Calculated properties

LAK ΔSCF on r2SCAN geometries run on TiN(001)/m-ZrO2(010)/TiN(001) (+5.5 O/nm²), added Y atom (bonded to 7 O at 2.14 to 2.48 Å; 2.9 Å into the monoclinic ZrO2(010) from the electrode's outer plane) at Y on Zr's site (2.9 Å into the monoclinic ZrO2(010) from the electrode's outer plane) in a stack (remark: atoms' shifts narrowly missed their lab check; one small model of the interface; the oxide's binding energies are probably too high) finished: ΔBE (Y 3d, Fermi-referenced solid minus vacuum-referenced YF3 gas) = -8.61 eV